Formula & Space group & Method & Vibrational free energy F_vib at T = 50 K [meV atom⁻¹] & Vibrational free energy F_vib at T = 100 K [meV atom⁻¹] & Vibrational free energy F_vib at T = 200 K [meV atom⁻¹] & Vibrational free energy F_vib at T = 298 K [meV atom⁻¹] & Vibrational free energy F_vib at T = 600 K [meV atom⁻¹] & Vibrational free energy F_vib at T = 1000 K [meV atom⁻¹] \\
\hline
Cu2C2N3H2Br2 & C2/c, monoclinic & DFT (r2SCAN) & 132 & 129 & 115 & 96 & 8 & -155 \\
Cu3Ba2O5 & Cmmm, orthorhombic & DFT (r2SCAN) & 48 & 45 & 32 & 9 & -99 & -301 \\
Ca2ZnP2 & Cmc21 & DFT (r2SCAN) & 36 & 34 & 18 & -7 & -128 & -348 \\
CuK2P & Cmcm, orthorhombic & r²SCAN+rVV10 & 26 & 21 & -2 & -36 & -185 & -441 \\
NpHg2O4 & P-1, triclinic & r²SCAN+rVV10 & 45 & 40 & 21 & -7 & -134 & -359 \\
Ta2NiTe2O10 & P-1, triclinic & r²SCAN+U & 67 & 65 & 56 & 39 & -50 & -222 \\
Ga4MgO7 & C2/c, monoclinic & DFT (r2SCAN) & 73 & 71 & 63 & 47 & -34 & -197 \\
LuBiO4 & C2/c & DFT (r2SCAN) & 59 & 57 & 46 & 27 & -70 & -254 \\
ZnLa2O4 & Pnma, orthorhombic & DFT (r2SCAN) & 50 & 48 & 34 & 12 & -95 & -295 \\
cubic perovskite BaRuO3 & Pm-3m & DFT (r2SCAN) & 52 & 50 & 38 & 18 & -82 & -273 \\
AlGaCuO4 & P4_122, tetragonal & DFT (r2SCAN) & 75 & 74 & 68 & 55 & -19 & -171 \\
Gd2Si2O7 & P4_12_12, tetragonal & DFT (r2SCAN) & 81 & 80 & 71 & 57 & -22 & -180 \\
CsB3O5 & P2_12_12_1, orthorhombic & DFT (r2SCAN) & 116 & 113 & 104 & 90 & 19 & -123 \\
3R-ScAgO2 & - & DFT (r2SCAN) & 58 & 55 & 43 & 23 & -76 & -265 \\
MgSc3N & Pm-3m, cubic & DFT (r2SCAN) & 46 & 45 & 34 & 13 & -90 & -285 \\
Ba2Co(SeO3)2Cl2 & Pnnm & r²SCAN+U & 52 & 49 & 33 & 8 & -106 & -314 \\
CrLi2Cl4 & C2/c, monoclinic & r²SCAN+U & 36 & 32 & 16 & -12 & -137 & -362 \\
VO2 & Pnma & r²SCAN+U & 77 & 75 & 68 & 54 & -24 & -181 \\
NiB & Pnma, orthorhombic & DFT (r2SCAN) & 71 & 70 & 62 & 48 & -32 & -193 \\
NiGd6Te2 & P-62m, hexagonal & r²SCAN+rVV10 & 16 & 9 & -21 & -64 & -238 & -529 \\
AlGaBeSe4 & I-4, tetragonal & DFT (r2SCAN) & 41 & 38 & 21 & -5 & -126 & -345 \\
FeTlSe2 & C2/m, monoclinic & r²SCAN+rVV10 & 21 & 12 & -19 & -61 & -235 & -525 \\
Cr3Al2CuS8 & R3m, rhombohedral & DFT (r2SCAN) & 49 & 47 & 37 & 17 & -82 & -273 \\
In2PtSr & Cmcm, orthorhombic & DFT (r2SCAN) & 18 & 11 & -18 & -59 & -229 & -514 \\
Ag2GeO3 & P212121 & DFT (r2SCAN) & 55 & 51 & 34 & 9 & -105 & -312 \\
V2CrAlO6 & R3, rhombohedral & r²SCAN+U & 77 & 77 & 72 & 61 & -7 & -152 \\
half-Heusler BiRhHf & - & DFT (r2SCAN) & 24 & 19 & -4 & -38 & -188 & -446 \\
Ir2LaSi2 & I4/mmm, tetragonal & DFT (r2SCAN) & 39 & 36 & 20 & -6 & -127 & -347 \\
Mo7La7O30 & R-3, rhombohedral & r²SCAN+U & 65 & 63 & 53 & 35 & -57 & -234 \\
C4H12O3P2 & C2/c, monoclinic & r²SCAN+rVV10 & 216 & 215 & 209 & 199 & 149 & 45 \\
K2BiF5 & Pnma & DFT (r2SCAN) & 34 & 30 & 11 & -18 & -150 & -384 \\
Al4BaSe7 & Pc, monoclinic & r²SCAN+rVV10 & 35 & 30 & 8 & -23 & -161 & -403 \\